SiMe3Cl adsorbed on a free monolayer of MoS2, non-dissociative adsorption, θ = 0.72 nm⁻² by r2SCAN+rVV10 -> surface distortion energy 0.00 eV, adsorbate contribution to the deformation energy 0.00 eV, adsorbate-surface interaction energy E_int at the adsorbed geometry -0.37 eV, non-local dispersion part of the adsorption energy -0.29 eV
SiFI2* on Si-terminated NiSi2(111) by RPBE//rev-vdW-DF2 (remark: the same calculation in rev-vdW-DF2 missed its lab check) -> formation energy referenced to gas-phase HF, SiH4, HI and H2 -2.54 eV
gas-phase reaction HfCl3(NH2) → HfCl3 + NH2 by CCSD(T)//PBE0-D3(BJ) (remark: not checked against measurements) -> bond dissociation enthalpy (BDE) at 298 K 446.1 kJ/mol
InGaZnO4 in the amorphous phase, O atom (bonded to 1 Ga and 2 Zn; 3.50 Å from the defect) at interstitial H (charge +1; as a hydroxyl; nearest metals Ga at 2.5 Å, Zn at 2.5 Å, Zn at 2.7 Å, Ga at 2.8 Å and Ga at 3.0 Å) by HSE06 on r2SCAN geometries (remark: such values missed their lab check; a learned potential made the glass; includes a lasting rearrangement of the glass) -> ¹⁷O quadrupolar coupling constant C_Q -3.07 MHz
clean (0001) surface of ruthenium, reaction HfCp2Cl2 → Hf(C5H5)2Cl* + Cl* (HfCp2Cl2 = dichlorobis(cyclopentadienyl)hafnium) at a full inhibitor layer of acetic acid (bound by AcOH → C2H3O2* + ½ H2; 7.6 per nm²), simulation cell cross-section 1.57 nm² by r2SCAN+rVV10 (remark: not checked against measurements; a surface atom is drawn up, over an unknown barrier; an inhibitor lifts off the surface, over an unknown barrier; from a constrained structure, not a true saddle; includes a rearrangement of the surface; the inhibitors move aside, over an unknown barrier) -> apparent activation energy relative to the separated reactants 3.93 eV, activation energy from the adsorbed state 4.40 eV, transition-state energy difference between the inhibited and uninhibited surfaces (inhibited − uninhibited, each at its best site) 6.18 eV
reaction Co(Cp)* → Co* + (Cp)* on Si-terminated CoSi2(111) precovered with 16.1 Si per nm², cell cross-section 1.12 nm^2 by rev-vdW-DF2 (remark: this method puts whole depositions too far uphill) -> ΔE_r (each adsorbed species calculated separately) 1.09 eV
surface reaction Al(CH3)3Cl* + Ta(CH3)3Cl* ⟶ Ta(CH3)4Cl* + Al(CH3)2Cl* on the Al-terminated Al3Ta(110) slab by r2SCAN+rVV10//rev-vdW-DF2 (remark: the same calculation in rev-vdW-DF2 missed its lab check; only an estimate, as no saddle converged) -> activation energy relative to the separately adsorbed reactants 1.41 eV
N dangling bond bonded to two Si and one Al, close to the interface of Si3N4 on polar Al0.25Ga0.75N faces, 1.2 Å into the amorphous Si3N4 from interface 1, the metal face, (0001), of Al0.25Ga0.75N against Si3N4, total charge +1, reaction: N-H + H on an anion → bare N + H2 by HISS (remark: one path at one site in one model; an end point may not be fully relaxed; the end is hardly a minimum; a lower spin state wasn't relaxed; not checked against measurements) -> E_FS − E_IS 5.49 eV
gaseous bis(acetylacetonato)nickel (Ni(acac)2), O atom (bonded to C and Ni; one of 4 alike), free molecule by RPBE ΔSCF on r2SCAN+rVV10 geometries (remark: its lab check passed, but lacked some of these elements) -> O 1s core ionization energy (vacuum-level reference, calibrated using one measured peak) 536.96 eV, O 1s XPS peak shift in binding energy, referenced to O with 2 bonded H neighbours in H2O vapour -2.94 eV
Zr5Te4 (I4/m, no. 87), at the r2SCAN equilibrium geometry by r²SCAN -> Fermi velocity averaged over the Fermi surface 3.18 ×10⁵ m/s
bare (001) surface of C54-TiSi2, intact adsorbed MeOH, areal coverage of 0.64 per square nanometer by r2SCAN on r2SCAN+rVV10 geometries (remark: the thin slab distorts; the surface is metastable, as it has a lower form) -> work function of the adsorbate-covered surface 3.28 eV
the gas-phase dissociation ZrOCl → ZrO + Cl by B2GP-PLYP-D3(BJ)//ωB97X-D3(BJ) (remark: not checked against measurements; a ground state's spin is unsure) -> bond dissociation energy at 0 K 4.85 eV
a-SiO2 with a surface OH coverage of 4.1 per nm², bis(cyclopentadienyl)ruthenium adsorbed on a full inhibitor layer of acetic acid (bound by AcOH + OH* → C2H3O2* + H2O; 3.4 per nm²), simulation cell cross-section 1.45 nm² by r2SCAN+rVV10 (remark: one patch of a glass that a learned potential made; the slab has a lower form) -> shortest hydrogen–oxygen distance, from the molecule to an inhibitor 2.54 Å, precursor Ru height relative to the top of the undisturbed layer (highest heavy atom) 0.3 Å, net Bader charge on the adsorbed molecule 0.02 e
F-covered Al(111) at a coverage of 4.8 F atoms/nm², starting from the clean surface, 0.83 nm^2 surface supercell by r2SCAN+rVV10 (remark: a rebuilt layer, which a real surface needn't reach) -> number of cleaved back bonds in the supercell 9
isolated slab with 8 metal-atom layers built from bulk ferroelectric Pca21 HfO2 in the (101) orientation, polar c axis, coverage of 3 NH3 per 36 Å² on each face by r2SCAN+rVV10 (remark: not checked against measurements; it may have no barrier to the lower form; only metastable) -> ⟨q_Bader⟩ of O bound to 2 cations at the P− face -1.26 e, average bond length of 3-fold coordinated O at the negative polar surface 2.10 Å, ⟨q_Bader⟩ of O bound to 3 cations at the P− face -1.31 e, mean distance from OH to its 2 neighboring cations at the surface with negative polarization charge 2.19 Å, average Bader charge of OH coordinated to 2 cations on the negatively polarized surface -0.70 e
clean W(110) vs. amorphous SiO2 with 4.1 OH/nm², initial uptake of HfCl4 after the inhibitor benzaldehyde (100 Pa; a full layer wherever it stays), partial pressure of the precursor: 10 Pa by transition-state theory on rev-vdW-DF2//r2SCAN+rVV10 (no better than guessing on published processes) (remark: this method missed its lab check on sticking probabilities; first steps on ideal surfaces, not a film's selectivity; one patch of a glass that a learned potential made; the limits are for a further step that takes 1 s or no time; the slab has a lower form; this approach missed its lab check on selectivity; uptake on W(110) is rough) -> lower bound on the uptake rate on W(110) relative to that on SiO2 at 150 °C, as log10 -2.3, lower bound on the uptake rate on W(110) relative to that on SiO2 at 250 °C, as log10 -4.9, lower bound on the uptake rate on W(110) relative to that on SiO2 at 350 °C, as log10 -6.3, upper limit of the common logarithm of the uptake rate on W(110) divided by that on SiO2, 150 °C 0.1, upper limit of the common logarithm of the uptake rate on W(110) divided by that on SiO2, 250 °C 0.4, upper limit of the common logarithm of the uptake rate on W(110) divided by that on SiO2, 350 °C 1.0
Hf0.5Zr0.5O2:Ga (Pca2₁, 6.25% cation-site substitution, 1.56% of O sites vacant for charge balance), (001) film, -2% biaxial strain, one Hf15Zr15Ga2O63 SQS by HSE06 on r2SCAN+rVV10 geometries (remark: not checked against measurements) -> calculated band gap (counting any defect levels) 5.3 eV
p(2×2) asymmetric-dimer phase of bare Si(100), band of the rock of CH3 bonded to Si (the highest in wavenumber of 3 such; 3 modes per cell) at the reacting site after the step SiMe3Cl → SiMe3* + Cl*, supercell cross-section 1.2 nm² by r2SCAN+rVV10 (remark: not checked against measurements; this method's intensities are noisy on Si and Ge, and weak ones by twofold or more; the product may have lower forms) -> out-of-plane IR intensity per cell 73 km/mol
wurtzite AlN co-doped with Li (2.08% of cation sites) and Hf (4.17% of cation sites), zero external stress, random alloy modelled by one Al45Hf2LiN48 SQS, no domain walls by r2SCAN+rVV10 (remark: this method missed its lab check) -> piezoelectric coefficient d33 6.8 pm/V, piezoelectric coefficient d31 -2.7 pm/V, piezoelectric coefficient d15 -2.7 pm/V, d33,f (clamped film, along c) 5.05 pm/V
dissociation of adsorbed CH3CH2CH2C into adsorbed CH3CH2CHC and H on the Co/Si-terminated CoSi(100) surface by harmonic transition-state theory on r2SCAN+rVV10//rev-vdW-DF2 (remark: the same calculation in rev-vdW-DF2 missed its lab check on barriers; the slab's lower magnetic state isn't used) -> base-10 logarithm of the forward reaction rate constant in s⁻¹ at 200 °C 6.8, base-10 logarithm of the forward reaction rate constant in s⁻¹ at 300 °C 8.1, base-10 logarithm of the forward reaction rate constant in s⁻¹ at 400 °C 8.9, 300 °C reverse rate constant per site at unit coverages, log10(k/s⁻¹) 10.8
fluorite CeO2, substitutional P impurity at the Ce site by DD-RSH-CAM (remark: this charge state isn't settled) -> d_min(P–O), q = +1 1.56 Å, off-center displacement of P (charge state +1) 0.00 Å, d_min(P–O), q = 0 1.56 Å, off-center displacement of P (charge state 0) 0.00 Å
C6H6/W(110) by RPBE//rev-vdW-DF2 (remark: the same calculation in rev-vdW-DF2 missed its lab check on binding energies) -> Gibbs adsorption energy within the harmonic approximation at 200 °C and 10 Pa 0.21 eV, Gibbs adsorption energy within the harmonic approximation at 300 °C and 10 Pa 0.47 eV, Gibbs adsorption energy within the harmonic approximation at 400 °C and 10 Pa 0.72 eV
gas-phase negative ion formation via e⁻ + WS3 → WS2 + S⁻ by B2GP-PLYP-D3(BJ)//ωB97X-D3(BJ) (remark: not checked against measurements; a ground state's spin is unsure) -> 0 K thermochemical threshold energy 3.15 eV
a-InGaZnO (In:Ga:Zn = 1:4:1), O atom (neighbours Ga at 1.87 Å (which has 4 O), Ga at 1.92 Å (4 O), Ga at 2.12 Å (5 O); 3.95 Å from the defect) at an O vacancy (charge +2; the missing O was bonded to 1 In and 2 Ga; nearest metals Ga at 2.4 Å, In at 2.5 Å, Ga at 2.9 Å, Ga at 2.9 Å and Ga at 3.3 Å) by LAK on r2SCAN geometries (remark: such values missed their lab check; a learned potential made the glass) -> ¹⁷O quadrupolar coupling constant C_Q 4.30 MHz, quadrupole asymmetry parameter η 0.73